DFT results

* Lu2TaNbO8 (C2): PBE energy of formation -3.19 eV/atom
* SmMn2Si2 (I4/mmm, #139): PBEsol energy of formation -0.53 eV/atom
* Hg4SSe3 (Cm): LDA (remark: doubtful) energy of formation -0.23 eV/atom
* YScGaN3 (P3m1, #156): LAK energy of formation -1.29 eV/atom
* NbMo2TaS8 (Imm2): optB88-vdW energy of formation -1.17 eV/atom
* MgZnO2 (R-3m, #166): LDA energy of formation -2.20 eV/atom
* In2GaAl2Sb5 (R3m, #160): PBE energy of formation -0.13 eV/atom
* InLiTe (Pnma, #62): PET-OMat-S (machine-learned potential) energy of formation -0.60 eV/atom